| compound | system | method | remark | static dielectric constant perpendicular to c at fixed strain | clamped static relative permittivity along the c axis |
|---|---|---|---|---|---|
| lutetium-doped wurtzite GaN (33.3% of cation sites) | fully relaxed Ga₃₂Lu₁₆N₄₈ supercell, one special quasi-random structure | LDA | not checked against measurements | 10.71 | 13.19 |